Simulation summary

formula  case  method  remark  result
O2 adsorbed on InP(100)-(2×2), ending in P dimers with one H each  coverage 0.72 per nm², intact  ωB97M-V//r²SCAN+rVV10  not checked against measurements; a bond of the surface opens  adsorption energy (negative if bound) -1.57 eV
SiH₂Cl₂ adsorbed on the clean Re(0001) surface  molecular adsorption, coverage 0.95 nm⁻²  r²SCAN+rVV10  this method missed its lab check; partly dissociated, with a bond stretched by over 18%; at best metastable, as a reacted form is lower in r2SCAN+rVV10  adsorption energy (negative if bound) -3.01 eV
CH₃ on CH₃-precovered (8.6 nm⁻²) Al/Sc-terminated Al₃Sc(111)  slab cell with a surface area of 1.16 nm²  optB88-vdW//rev-vdW-DF2  the same calculation in rev-vdW-DF2 missed its lab check on clean surfaces  adsorption energy E_ads (negative = bound) -1.42 eV; change in adsorbate binding energy from the clean surface (positive = weakened, negative = strengthened) 0.72 eV
Al/Ru-terminated RuAl(110) with adsorbed NO  -  optB88-vdW//rev-vdW-DF2  the same calculation in rev-vdW-DF2 missed its lab check  adsorption energy E_ads (negative = bound) -2.78 eV; ΔE_f (vs. NH₃(g), H₂O(g), H₂(g)) 1.32 eV